Within HSE06 hybrid DFT, Pb4HgS3Se2 (I4/mmm) is found to have a calculated band gap E_g of 0.99 eV.

PdPt4LiSb (P4/mmm) was studied in DFT (PBEsol), where its calculated band gap E_g equals 0.00 eV.

Within PBE0-1/3, AlIn5P6 (Pm) (+0.75% biaxial strain parallel to (010)) is found to have a calculated band gap E_g of 2.77 eV.

MoAg2Te4 (I-42m) was studied in GW (G0W0@HSE06), where its calculated band gap E_g equals 0.87 eV.

C3H12AlN (R3m) was studied in CAM-B3LYP, where its calculated band gap E_g equals 9.89 eV.

Within evGW@r2SCAN, C6H8Al2O4 (P-1) (+2% uniaxial strain along [001], other dimensions held) is found to have a calculated band gap E_g of 5.58 eV.

Pd3Si4 (C2/m) was studied in DFT (PBEsol), where its calculated band gap E_g equals 0.00 eV.

Within HSE06 hybrid DFT, CaFeAs2O6 (R3) is found to have a calculated band gap E_g of 1.40 eV.